At the HSE06 level, a random substitutional alloy of CdSSe (88.6% Se) [P63mc, No. 186] shows a computed fundamental gap including spin–orbit effects of 1.53 eV and a computed band-gap bowing of 0.18 eV.